Simulation summary

- UAsS (P4/nmm), (100) face, 3.8 Å thick layer: DFT (PBEsol) net moment 0.33 μB/atom
- HfV2O7 (Pa-3), Pb substituting for vanadium, substitution level 1/8: DFT (PBEsol) lattice constant a 8.942 Å, mean distance from the doped site to its 4 nearest neighbours 2.015 Å, change in volume per atom 2.143 %